Computed values

When CaGe₂Ni (space group Cmcm, No. 63) is calculated with r²SCAN+rVV10, the ΔHf is -0.6 eV atom⁻¹.
When AuLaS₃Sn (space group Cmcm, No. 63) is calculated with r2SCAN meta-GGA, the ΔHf is -1.2 eV atom⁻¹.